First-principles data

Q: What does r²SCAN give for BaGaF6 [R-3m]?
A: The magnetic moment on the fluorine atom is 0.16 μ_B.

Q: What does r2SCAN+rVV10 give for antimony-121 Mössbauer spectra of Bi5Sb3 [Cm]?
A: The average isomer shift relative to InSb is -2.07 mm/s.

Task: estimate the r2SCAN shifted to the HSE06 gap result for AlNbO4 [C2/m].
Answer: refractive index nb at 589 nm 1.97, refractive index for 589 nm light polarised at an angle of 12° to the a-axis 2.00 and 589 nm refractive index for polarization 11° off the c-axis 2.06

Q: What does r²SCAN give for CuCoSiS4 [Imma]?
A: The me* (DOS) is 2.0 m₀, the effective conduction band density of states (300 K) is 7e+19 cm^-3, the energy distance from the lowest conduction band to the next is 0.00 eV, the effective mass (holes) is 0.91 m₀, the valence-band density-of-states effective mass is 1.5 m₀ and the NV (300 K) is 4.5e+19 cm^-3.

Q: What does r²SCAN give for Ba2Mg6Ag3 [P-62m]?
A: The reflectance dip wavelength is 570 nm and the R at the reflectance dip is 71 %.

Task: estimate the r²SCAN result for Zn2InGa6 [P4/mmm].
Answer: unscreened Drude plasma energy 9.59 eV, lowest principal unscreened plasma frequency 8.48 eV, lowest bulk plasmon energy 13.05 eV, localized surface plasmon resonance quality factor −ε1/ε2 at 633 nm 2.2, solar absorptance αs (opaque) 10 % and visible transmittance T_vis at a film thickness of 10 nm 9 %

Task: estimate the r2SCAN+rVV10 result for BaAsN [C2/m].
Answer: width of the hyperbolic frequency range 0.96 eV and average interband ε₂ between 800 and 2500 nm 9.2

Task: estimate the r²SCAN result for FeGa [R-3m].
Answer: Re(ε) at 633 nm -5.7 and imaginary part of the dielectric function at 633 nm 27

Task: estimate the r²SCAN result for Ba2PdAu3Zn4 [P-4m2].
Answer: volume per atom 22.2 Å³ per atom

Task: estimate the r²SCAN result for ScTaAl2 [Pmmm].
Answer: Ta quadrupolar coupling constant CQ (absolute value) 1695 MHz, highest Ta NQR frequency 359 MHz, zz component of the Al electric-field-gradient tensor in its principal axis system -2.55 ×10²¹ V/m², η of the EFG at Al 0.05, Al quadrupolar coupling constant CQ (absolute value) 9.04 MHz and highest Al NQR frequency 2.71 MHz

Task: estimate the r²SCAN result for Ni8Sn2Sb [Immm].
Answer: average Bader volume per Ni atom 12.1 Å³, average Bader volume per Sn atom 17.3 Å³ and average Bader volume per Sb atom 16.1 Å³

Task: estimate the r²SCAN result for HfIrZn [Cmcm].
Answer: calculated SOC-corrected band gap 0.00 eV

Q: What does HSE06 give for MgMnTeO6 [P-31c]?
A: The calculated bandgap is 3.99 eV.

Task: estimate the r2SCAN+rVV10 result for Sm2SeCl4 [C2/c].
Answer: electron effective mass along a direction 26° from [101] 1.6 m₀, electron m* (∥ b) 2.0 m₀ and electron effective mass along a direction 14° from [10−1] 7.1 m₀

Q: What does r2SCAN+U give for GaPuO3 [Pnma]?
A: The Bader partial charge averaged over Ga sites is 2.00 e, the Bader partial charge averaged over Pu sites is 2.13 e and the Bader partial charge averaged over O sites is -1.38 e.

Q: What does HSE06 give for C7H3N2O6Rb [C2/c]?
A: The calculated min. direct gap is 3.27 eV and the calculated SOC-corrected band gap is 3.27 eV.

Task: estimate the r2SCAN+rVV10 result for Ba2MnThSe5 [Cmc21].
Answer: nearest-neighbour Mn–Se distance 2.45 Å, nearest-neighbour Th–Se distance 2.84 Å and nearest-neighbour Ba–Se distance 3.19 Å

Q: What does r²SCAN give for Hf2CuAu [P4mm]?
A: The calculated SOC-corrected band gap is 0.00 eV.

Task: estimate the r2SCAN shifted to the HSE06 gap result for Ba2InGaO5 [Cmc21].
Answer: direct optical absorption onset E_onset at 1 μm⁻¹ 3.88 eV, calculated E_onset − Eg 0.14 eV, direct optical absorption onset E_onset at 10 μm⁻¹ 5.23 eV, direct-transition absorption coefficient α(589 nm) 0.00 per μm and maximum theoretical PV efficiency for a 0.5-micrometer-thick absorber (direct absorption only) 0.2 %

Q: What does r²SCAN give for Sr3RhTi2O9 [P4/mmm]?
A: The saturation magnetization is 0.072 T and the degree of spin polarisation at the Fermi energy is -89 %.

Task: estimate the r²SCAN result for ZrNb2P [Cmcm] (remark: metallic, and in good metals electrons carry most of the heat).
Answer: bulk modulus divided by modulus of rigidity 1.81, speed of longitudinal sound waves 6.44 km s⁻¹, shear sound velocity 3.63 km s⁻¹, average speed of sound 4.04 km s⁻¹, θD 462 K and minimum phonon thermal conductivity 1.1 W/m·K

Task: estimate the r²SCAN result for GdZnIn [P63/mmc].
Answer: net magnetic moment μ 2.51 μB/atom

Task: estimate the r2SCAN+rVV10 result for KNaSe5 [Cm].
Answer: enthalpy of formation -0.61 eV/atom

Q: What does r²SCAN give for Cs4CmO5 [I4]?
A: The μCm is 4.69 μ_B.